When Mg2GeSiN4 in I-4 is calculated with DFT-HSE06, the calculated smallest direct gap is 4.877 eV.
We ran rev-vdW-DF2 on Pt6Te3Se in R3 and found that its volume is 21 Å³/atom.
We ran DFT-PBEsol on BaTiP2S8 in P-3 (biaxially strained by +1.5% in the (0001) plane) (remark: doubtful) and found that its static dielectric constant is 30.
We ran r²SCAN+D3(BJ)-ATM on Hf3Ge3N8 in R-3m (remark: without LO-TO splitting) and found that its highest zone-center phonon is 869 cm-1.
When TaAuAl in P4/nmm is calculated with r²SCAN+SOC, the density of states within about 0.2 eV of the Fermi level is 0.444 states/eV per atom.
We ran DFT-r2SCAN on rhombohedral KNbO3 (biaxially strained by +1% in the (10-10) plane) and found that its lattice constant c is 7.055 Å, its density is 4.541 g/cm³, its mean distance to the nearest neighbour is 2.064 Å, its shortest distance from O to its first shell of neighbours is 1.872 Å, its longest distance from O to its first shell of neighbours is 2.208 Å and its strain normal to the (10-10) plane is -0.808 %. As measured, unstrained KNbO3 (perovskite type) has a density of 4.62 g/cm³ (X-ray cell volume).
We ran DFT (LDA) on Rb2PdSSe in Imm2 (remark: without LO-TO splitting) and found that its highest zone-center phonon is 325 cm-1.
When V4Mo3W in Fmmm is calculated with HISS, the density of states within about 0.2 eV of the Fermi level is 0.627 states/eV per atom.